DFT results

Formula, Space group, System, Method, Remark, avg. 1NN shell distance (Ta site) [Å]
TaNi₃Si₂ (tantalum nickel silicide), No. 12, -, r²SCAN, -, 2.877
NbTa₄PtAl₂ intermetallic, No. 6, in the unit cell of NbMo₄PtAl₂, r²SCAN, doubtful: the result may have an error that comes from the set-up or the analysis, 2.759